Computed values

Mo(110) with a (2×1) array of threefold-coordinated O adatoms at a coverage of 0.5 ML, reaction Ru(EtCp)2 → C14H17Ru* + H* (by C-H scission, on the surface's metal atoms; Ru(EtCp)2 = bis(ethylcyclopentadienyl)ruthenium) at a full inhibitor layer of butanethiol (bound by BuSH → C4H9S* + ½ H2; 5.0 per nm²), less one molecule per cell,, 1.82 nm² cell
functional: r2SCAN+rVV10
remark: not checked against measurements; the reference layer relaxed to a lower form
reaction energy from the separated reactants to the adsorbed products: 1.56 eV

clean (0001) surface of ruthenium, reaction [C6H5N]H* + Rh(acac)3 → [C6H5N]Rh(acac)2* + Hacac (Rh(acac)3 = tris(acetylacetonato)rhodium) at a full inhibitor layer of aniline (bound by aniline → C6H6N* + ½ H2; 1.9 per nm²), 1.57 nm² cell
functional: r2SCAN+rVV10
remark: not checked against measurements
reaction energy from the separated reactants to the adsorbed products: 0.07 eV
ΔE_r for non-interacting reactants going to non-interacting products: 0.75 eV

TiN(111) ending in a complete oxygen layer at the would-be nitrogen sites, with every third O atom bonded to H, WCl5 adsorbed, 0.93 nm² cell, gas at 10 Pa
functional: transition-state theory on optB88-vdW//r2SCAN+rVV10
remark: not checked against measurements; crowded by its periodic images; includes a surface proton's move; the adsorbed molecule is an ion
log10 of the equilibrium fractional coverage by the intact molecule at 250 °C, ignoring reactions: -0.8

OH-terminated disordered RuO2 layer on Ru(0001) at 3.8 OH/nm², modelling native ruthenium oxide, reaction O-H* + Ru(chd)(CO)3 → O-Ru(CO)3(chd·H)* (Ru(chd)(CO)3 = tricarbonyl(1,3-cyclohexadiene)ruthenium), 1.57 nm² cell
functional: RPBE//r2SCAN+rVV10
remark: r2SCAN+rVV10 missed its lab check on barriers; a lower, reacted state exists; its electronic state is in doubt; one patch of a glass that a learned potential made; other bonds change too
E_a from the adsorbed state: 1.66 eV

bare noncrystalline HfO2, reaction Ru(tmm)(CO)3 → Ru(tmm)(CO)2* + CO (Ru(tmm)(CO)3 = tricarbonyl(trimethylenemethane)ruthenium) at a full inhibitor layer of aniline (bound by aniline → C6H6N* + H*; 1.7 per nm²), less one molecule per cell,, 1.19 nm² cell
functional: HSE06-D3(BJ)//r2SCAN+rVV10
remark: not checked against measurements; one patch of a glass that a learned potential made; the reference layer relaxed to a lower form
TS energy relative to separated reactants: 0.18 eV
E_a from the adsorbed state: 1.32 eV
shift of the transition-state energy by the inhibitor, inhibited less uninhibited surface, each at its best site: -0.05 eV
reaction energy from the separated reactants to the adsorbed products: -0.20 eV
ΔE_r for non-interacting reactants going to non-interacting products: 0.23 eV

Si0.5Ge0.5(100)-(2×1), with one H on each dimer atom versus amorphous SiO2 with 4.1 OH per nm², initial uptake of tricarbonyl(trimethylenemethane)ruthenium with no inhibitor, precursor at 10 Pa
functional: transition-state theory on HSE06-D3(BJ)//r2SCAN+rVV10 (no better than guessing on published processes)
remark: r2SCAN+rVV10 missed its lab check on sticking probabilities; first steps on ideal surfaces, not a film's selectivity; one patch of a glass that a learned potential made; the limits are for a further step that takes 1 s or no time; the reference surface relaxed to a lower form; the slab has a lower form; this approach missed its lab check on selectivity; uptake on H-terminated SiGe is rough
lower limit of [log10 R_uptake(H-terminated SiGe) − log10 R_uptake(SiO2)] at 250 °C: -7.5
lower limit of [log10 R_uptake(H-terminated SiGe) − log10 R_uptake(SiO2)] at 350 °C: -6.0
upper limit at 250 °C of the common logarithm of the rate of uptake on SiGe with H termination normalised to that on SiO2: -5.3
upper limit at 350 °C of the common logarithm of the rate of uptake on SiGe with H termination normalised to that on SiO2: -2.0

wurtzite-structure (B4) CoO(0001) with 5.7 bridging OH per nm², standing in for the native oxide of cobalt, reaction O-H* + HfCp(NMe2)3 → O-Hf(NMe2)3* + CpH (HfCp(NMe2)3 = (cyclopentadienyl)tris(dimethylamido)hafnium), 1.40 nm² cell
functional: r2SCAN+rVV10
remark: this method missed its lab check on barriers; a higher saddle may lie on the way; a lower path may exist
TS energy relative to separated reactants: -0.84 eV

bare Cu(111), (benzene)(1,3-cyclohexadiene)ruthenium adsorbed on a full inhibitor layer of aniline (bound by aniline → C6H6N* + ½ H2; 5.4 per nm²), 1.48 nm² cell
functional: rev-vdW-DF2//r2SCAN+rVV10
remark: not checked against measurements
energy change on adsorption of the intact molecule (negative if bound): -0.42 eV

a-Si3N4 with 4.3 NH2/nm² and 4.3 NH/nm², tricarbonyl(trimethylenemethane)ruthenium adsorbed on a full inhibitor layer of 1,2-ethanedithiol (bound by ethanedithiol + NH2* → C2H5S2* + NH3; 3.4 per nm²), less one molecule per cell,, 1.16 nm² cell, gas at 10 Pa
functional: transition-state theory on HSE06-D3(BJ)//r2SCAN+rVV10
remark: not checked against measurements; one patch of a glass that a learned potential made; the reference layer relaxed to a lower form; the slab has a lower form; with estimated vibrations
log10 of the equilibrium fractional coverage by the intact molecule at 250 °C, ignoring reactions: -6.4

amorphous Al2O3 with 7.2 OH per nm² after the reaction O-H* + Ru(C6H6)(chd) → O-Ru(C6H6)(chd·H)*, reaction Ru(C6H6)(chd·H)* + H2 → Ru(chd·H)(H2)* + C6H6 (with the co-reactant's H-H bond parted), 1.11 nm² cell
functional: HSE06-D3(BJ)//r2SCAN+rVV10
remark: not checked against measurements; a higher saddle may lie on the way; a lower path may exist; one patch of a glass that a learned potential made; the slab has a lower form
E_a from the adsorbed state: 1.00 eV
TS energy relative to separated reactants: 0.86 eV

bare W(110), HfCl4 adsorbed on a full inhibitor layer of acetone (bound by acetone → C3H5O* + ½ H2; 4.7 per nm²), less one molecule per cell,, 1.48 nm² cell
functional: r2SCAN+rVV10
closest approach of the molecule's Cl to any surface W atom: 3.08 Å
precursor Hf height above the top non-hydrogen atom of the undisturbed layer: 1.6 Å
net charge of the adsorbed molecule by Bader charge analysis: -0.10 e

clean (0001) surface of cobalt, reaction C4H7O* → C3H7* + CO* at a full inhibitor layer of butanal (bound by butanal → C4H7O* + ½ H2; 6.1 per nm²), 1.47 nm² cell
functional: rev-vdW-DF2//r2SCAN+rVV10
remark: r2SCAN+rVV10 missed its lab check on layers' densities and losses; the products may lie far above their lowest places
reaction energy before product desorption: 0.36 eV

amorphous SiO2 with 4.1×10¹⁴ OH/cm², reaction Mo(CO)6 → Mo(CO)5* + CO at a full inhibitor layer of (dimethylamino)dimethyl(octyl)silane (bound by SiMe2(nOct)(NMe2) + H* → SiC10H23* + C2H7N; 2.8 per nm²), 1.45 nm² cell, gas at 10 Pa
functional: transition-state theory on optB88-vdW//r2SCAN+rVV10
remark: not checked against measurements; a higher saddle may lie on the way; an unconfirmed saddle; one patch of a glass that a learned potential made; the separated products may be too high; the slab has a lower form; with estimated vibrations
log10 of the net rate per site in s⁻¹ at 150 °C, ignoring competing reactions: -24.5
log10 of the net rate per site in s⁻¹ at 250 °C, ignoring competing reactions: -19.9
log10 of the net rate per site in s⁻¹ at 350 °C, ignoring competing reactions: -16.7

native oxide of molybdenum, modeled as amorphous MoO3 with 4.1 OH per nm², tetrakis(dimethylamido)hafnium adsorbed on a full inhibitor layer of bis(dimethylamino)dimethylsilane (bound by SiMe2(NMe2)2 + H* → SiC4H12N* + C2H7N; 2.0 per nm²), 1.46 nm² cell
functional: HSE06-D3(BJ)//r2SCAN+rVV10
remark: not checked against measurements; includes a rearrangement of the surface; one patch of a glass that a learned potential made
energy change on adsorption of the intact molecule (negative if bound): -1.21 eV

hydroxylated (-111) surface of monoclinic ZrO2, with 4.5 bridging OH groups per nm², reaction [C4H10O3P]H* + Hf(NMe2)4 → [C4H10O3P]Hf(NMe2)3* + HNMe2 (Hf(NMe2)4 = tetrakis(dimethylamido)hafnium) at a full inhibitor layer of butylphosphonic acid (bound by BuPO3H2 + OH* → PC4H10O3* + H2O; 4.5 per nm²), less one molecule per cell,, 1.33 nm² cell
functional: optB88-vdW//r2SCAN+rVV10
remark: not checked against measurements; the reference layer relaxed to a lower form; the top may be a constrained point on the way into the layer
E_a from the adsorbed state: 0.16 eV

Ru(0001), with a full layer of H in fcc hollows versus amorphous SiO2 with 4.1 OH per nm², initial uptake of tricarbonyl(trimethylenemethane)ruthenium with no inhibitor, precursor at 10 Pa
functional: transition-state theory on r2SCAN+rVV10 (no better than guessing on published processes)
remark: this method missed its lab check on sticking probabilities; first steps on ideal surfaces, not a film's selectivity; one patch of a glass that a learned potential made; the limits are for a further step that takes 1 s or no time; the reference surface relaxed to a lower form; the slab has a lower form; this approach missed its lab check on selectivity
lower bound on log10 of the H/Ru-to-SiO2 uptake rate ratio (250 °C): -8.1
lower bound on log10 of the H/Ru-to-SiO2 uptake rate ratio (350 °C): -8.7
upper bound of the common logarithm of the ratio of the uptake rate on H-covered Ru to that on SiO2 at 250 °C: -5.0
upper bound of the common logarithm of the ratio of the uptake rate on H-covered Ru to that on SiO2 at 350 °C: -2.0

H/Si0.5Ge0.5(100)-(2×1) (two H per dimer, one on each atom), B2H6 adsorbed, 1.22 nm² cell, gas at 10 Pa
functional: transition-state theory on r2SCAN+rVV10
remark: not checked against measurements; one random arrangement of the alloy
log10 of the equilibrium fractional coverage by the intact molecule at 250 °C, ignoring reactions: -8.8

hexagonal La2O3(0001) surface with a hydroxyl density of 10.0 OH/nm², tricarbonyl(trimethylenemethane)ruthenium adsorbed on a full inhibitor layer of aniline (bound by aniline + OH* → C6H6N* + H2O; 3.3 per nm²), less one molecule per cell,, 1.20 nm² cell, gas at 10 Pa
functional: transition-state theory on HSE06-D3(BJ)//r2SCAN+rVV10
remark: not checked against measurements; the slab has a lower form; the surface has many forms, and lower ones may exist; with estimated vibrations
log10 of the equilibrium fractional coverage by the intact molecule at 250 °C, ignoring reactions: -6.0

W native oxide, modeled as a-WO3 with 4.1 OH/nm², reaction O-[C6H11]* + HfCl4 → O-HfCl3* + [C6H11]Cl at a full inhibitor layer of 3-hexyne (bound by hexyne + H* → C6H11*; 2.7 per nm²), 1.46 nm² cell
functional: r2SCAN+rVV10
remark: not checked against measurements; one patch of a glass that a learned potential made
reaction energy from the separated reactants to the adsorbed products: -0.07 eV

Si(100)-(2×1), with one H on each dimer atom, bis(tert-butylimido)bis(dimethylamido)molybdenum adsorbed, 2.36 nm² cell
functional: HSE06-D3(BJ)//r2SCAN+rVV10
remark: not checked against measurements
energy change on adsorption of the intact molecule (negative if bound): -0.84 eV

bare cubic TaN(100), distorted, reaction Ru(dmbd)(CO)3 → C9H9O3Ru* + H* (by C-H scission, on the surface's metal atoms; Ru(dmbd)(CO)3 = tricarbonyl(2,3-dimethylbutadiene)ruthenium), 1.54 nm² cell
functional: rev-vdW-DF2//r2SCAN+rVV10
remark: r2SCAN+rVV10 missed its lab check on barriers; a structure isn't fully relaxed; includes a rearrangement of the surface; its electronic state is in doubt; other bonds change too; the adsorbed molecule has a nearly broken bond; the ideal slab's distortion is peculiar to this cell
E_a from the adsorbed state: 0.91 eV

surface product of Mo(NMe2)4 + O-H* → O-Mo(NMe2)3* + NHMe2 on a-TiO2 with 4.1 OH sites per square nanometer, reaction Mo(NMe2)3* + H2 → MoH(NMe2)2* + HNMe2, 1.46 nm² cell
functional: HSE06-D3(BJ)//r2SCAN+rVV10
remark: not checked against measurements; one patch of a glass that a learned potential made; the precursor's own reaction is doubtful
reaction energy from the separated reactants to the adsorbed products: -0.21 eV
annealed-surface reaction energy, separated reactants to separated products: 0.73 eV